We ran r2SCAN+rVV10+SOC on a neutral missing Au atom (V_Au) (site 2 of 3) in Cu₆Au₅Ni in #65 (36-atom simulation cell, with respect to the elemental phases) (remark: doubtful: it includes the strain energy of another functional's geometry) and found that its formation energy E_f is 1.87 eV. We ran r2SCAN+SOC on a neutral Ge vacancy (site 5 of 5) in Ge13Si in R3 (42-atom cell, Si-rich) (remark: doubtful: it includes the strain energy of another functional's geometry) and found that its formation energy E_f is 3.13 eV. When a neutral missing S atom (V_S) (site 2 of 2) in In₆TeS₂Se₃ in #8 (36-atom simulation cell, with respect to the elemental phases) is calculated with rVV10, the formation energy E_f is 2.45 eV. When a neutral missing Gd atom (V_Gd) in Ru₃GdB₂ in #191 (36-atom simulation cell, with respect to the elemental phases) is calculated with r2SCAN (remark: doubtful: it includes the strain energy of another functional's geometry), the formation energy E_f is 3.77 eV. We ran r2SCAN+SOC on a neutral missing Sn atom (V_Sn) in a sheet of SnTeS₄ (36-atom simulation cell, with respect to the elemental phases) and found that its formation energy E_f is 4.46 eV. We ran PBEsol on neutral O in an interstitial position (Oᵢ) in Al₉Nb₂Ti in #69 (36-atom simulation cell, with respect to the elemental phases) and found that its formation energy E_f is -1.96 eV. We ran MACE-MPA-0+D3(BJ) (machine-learned potential) on a neutral Au vacancy in a sheet of AuInTe2 (32-atom cell, from the pure elements) and found that its formation energy E_f is -0.10 eV. We ran r2SCAN+SOC on a neutral missing Ba atom (V_Ba) (next to 8 Ba, 3 Ge and 4 Sn) in ordered BaSn₀.₅Ge₀.₅ in #11 (32-atom simulation cell, with respect to the elemental phases) (remark: doubtful: it includes the strain energy of another functional's geometry) and found that its formation energy E_f is 2.25 eV. When a neutral H interstitial in RuIrO4 in I41md (24-atom cell, from the pure elements) is calculated with PBEsol, the formation energy E_f is 0.02 eV. We ran BEEF-vdW on a neutral Al antisite on the Sc site (Al_Sc) in AlCu₃Sc₂ in #194 (36-atom simulation cell, with respect to the elemental phases) (remark: doubtful: it includes the strain energy of another functional's geometry) and found that its formation energy E_f is 0.08 eV. When neutral H in an interstitial position (Hᵢ) in VZrSi₂O₇ in #5 (33-atom simulation cell, with respect to the elemental phases) is calculated with SCAN+rVV10 (remark: doubtful: it includes the strain energy of another functional's geometry), the formation energy E_f is 1.43 eV. When a neutral Zn antisite on the Cu site (Zn_Cu) in ZnCuHf in #187 (36-atom simulation cell, with respect to the elemental phases) is calculated with r2SCAN+SOC (remark: doubtful: it includes the strain energy of another functional's geometry), the formation energy E_f is -0.20 eV. We ran PET-OMAD-S (machine-learned potential) on neutral Li in an interstitial position (Liᵢ) in ordered Si₃.₅Ge₁.₅C₂ in #1 (28-atom simulation cell, with respect to the elemental phases) and found that its formation energy E_f is 0.72 eV. We ran HSE06 on a neutral Se vacancy (site 2 of 5) in Cd8S2Se5Te in Cm (32-atom cell, from the pure elements) and found that its formation energy E_f is 3.00 eV. We ran MS-B86bl on neutral O in an interstitial position (Oᵢ) in Zn₆S₅Se in #21 (24-atom simulation cell, with respect to the elemental phases) (remark: doubtful: it includes the strain energy of another functional's geometry) and found that its formation energy E_f is 0.45 eV. We ran MS0 on a neutral missing Ge atom (Va_Ge) in V₆Ge₂P in #157 (27-atom simulation cell, with respect to the elemental phases) (remark: doubtful: it includes the strain energy of another functional's geometry) and found that its formation energy E_f is 2.34 eV.